DFT results

ωB97M-V//ωB97X-D3(BJ) run on gas-phase dissociative ionization e⁻ + 1,3-C4F6 → CF2CFCFCF + F⁺ + 2 e⁻, parent molecule: hexafluoro-1,3-butadiene finished: reaction threshold energy from thermochemistry at 0 K = 22.99 eV
PBE0-D3(BJ)//ωB97X-D3(BJ) run on the gas-phase ion-pair formation e⁻ + CaI → Ca⁺ + I⁻ + e⁻ (remark: not checked against measurements) finished: reaction threshold energy from thermochemistry at 0 K = 6.00 eV
ωB97M-V//ωB97X-D3(BJ) run on the gas-phase dissociative electron attachment e⁻ + TaCl4(StBu) → TaCl3(StBu) + Cl⁻ (remark: not checked against measurements) finished: reaction threshold energy from thermochemistry at 0 K = -0.21 eV
ωB97M-V//ωB97X-D3(BJ) run on gas-phase dissociative electron attachment e⁻ + SiMe(OMe)3 → Si(OMe)3 + CH3⁻ (remark: not checked against measurements) finished: reaction threshold energy from thermochemistry at 0 K = 4.18 eV